DFT results

Calculations on HgMgTe2 (#31) (-1.5% uniaxial strain parallel to [010]) with vdW-DF2 yield a mean electron effective mass of 0.06 electron masses. Calculations on MoVSnS6 (#156) (at 3 GPa) with r2SCAN+rVV10 yield a density of states within about 0.2 eV of the Fermi level of 0.278 states/eV per atom, a spin polarisation near the Fermi level of 53.51 % and a largest spin moment on one atom of 1.267 μB. Calculations on Cr2SrO5 (#11) (in the unit cell of SrV2O5) with PBEsol yield a density of states within about 0.4 eV of the Fermi level of 0.424 states/eV per atom, a spin polarisation near the Fermi level of 16.26 %, a shear modulus (Hill average) of 38.35 GPa, a Young's modulus (Hill average) of 96.56 GPa, a largest spin moment on one atom of 1.649 μB and a Poisson's ratio (Hill average) of 0.259. Calculations on Zr2VRh3 (Immm) with PBEsol yield a formation energy of -0.60 eV per atom.